Computed values

When monoclinic PoTeSe4 [P2/m] is calculated with HISS+SOC, the calculated band-gap energy is 0.18 eV.

When tetragonal CsRbLi2Te2 [P4mm] is calculated with LDA, the V/N is 31.2 Å3/atom.

We ran WC on tetragonal Ca2Ag3La [P4/mmm] and found that its D(E) averaged from about 0.2 eV below to about 0.2 eV above E_F is 0.846 states/eV per atom.

We ran MACE-MPA-0 (machine-learned potential) on monoclinic InAl3P2Sb2 [C2] and found that its Voigt–Reuss–Hill shear modulus is 31.43 GPa, its Hill-averaged Young's modulus is 81.30 GPa, its VRH Poisson's ratio is 0.293, its empirical Vickers hardness estimate is 4.746 GPa, its longitudinal sound velocity v_l (polycrystalline) is 5.179 km s⁻¹ and its speed of sound (shear waves, polycrystal) is 2.802 km s⁻¹.

We ran r2SCAN on tetragonal InGaSb2 [P-4m2] (+3.6% shear strain between [110] and [001]) and found that its total energy per atom referenced to zero strain is 4.302 meV/atom and its σ_shear is 1.199 GPa.

When orthorhombic TiPd5 [Cmmm] is calculated with PBEsol, the bulk elastic modulus is 203 GPa.

We ran PBEsol on hexagonal NbSiC2 [P63mc] and found that its bulk elastic modulus is 201 GPa.

When orthorhombic TiTa2NbC4 [Pmm2] is calculated with MACE-MPA-0 (machine-learned potential) (remark: without LO-TO splitting), the top zone-centre optical mode is 680 cm⁻¹.